Experiment gives RbF (Fm-3m) a formation enthalpy of -557.7 kJ/mol, or -2.89 eV/atom (B1, 298.15 K). DFT-PBE predicts that rock-salt rubidium fluoride has a formation energy of -2.65 eV per atom.